Q: What does RPBE give for tetragonal ordered SrZr₀.₅Hf₀.₅O₃ [I4/m] (remark: doubtful: it includes the strain energy of another functional's geometry)?
A: The E − E(P4/mmm) is -29.16 meV per atom.

Q: What does PET-OMat-S (machine-learned potential) give for orthorhombic TiW [Cmmm]?
A: The E − E(P4/mmm) is -160.3 meV per atom.